Computed values

At the PET-OMAD-S (machine-learned potential) level, CdHgSeTe [P3m1] (remark: without LO-TO splitting) shows a top optical phonon of 172 cm⁻¹.
According to MACE-MPA-0 (machine-learned potential), ZnSiO3 [R-3c] (remark: without LO-TO splitting) has a top optical phonon of 989 cm⁻¹.